1. PrDyO₂(OH)₂ (Pm): DFT (r2SCAN) effective hole mass parallel to a 1.4 mₑ, hole effective mass along the b axis 1.7 mₑ, out-of-plane hole effective mass (⊥ ab) 6.4 mₑ
2. Ag₄ZrSe₄ (I4̄2m): r2SCAN+rVV10 basal-plane hole effective mass 1.1 mₑ, hole effective mass along c 9.0 mₑ
3. CsCo₂SbBr₈ (R3̄): r2SCAN+U+rVV10 basal-plane hole effective mass 8.0 mₑ, hole effective mass along c 5.6 mₑ
4. K₂MgO₂ (Ibam): DFT (r2SCAN) hole effective mass along the b axis 1.9 mₑ, hole effective mass along c 2.4 mₑ, effective hole mass parallel to a 6.1 mₑ
5. SmPSe₄ (P1̄): r2SCAN+rVV10 hole mass 10° off the (010) normal 0.97 mₑ, effective hole mass along a direction tilted 22° from the c axis 1.7 mₑ, hole eff. mass (20° from bc-plane normal) 7.8 mₑ
6. AgCdBr₄ (P2/m): r2SCAN+rVV10 hole effective mass along the b axis 0.53 mₑ, hole effective mass at 11° from [101̄] 22 mₑ, hole effective mass at 3° from [101] 48 mₑ
7. CeBr₃Cl (Imma): r2SCAN+rVV10 hole effective mass along the b axis 1.4 mₑ, effective hole mass parallel to a 1.5 mₑ, hole effective mass along c 1.6 mₑ
8. C₁₀H₁₄Cl₄N₄Zn (C2/c): r2SCAN+rVV10 hole effective mass at 16° from [101] 3.6 mₑ, hole effective mass along the b axis 4.4 mₑ, hole effective mass at 12° from [101̄] 7.1 mₑ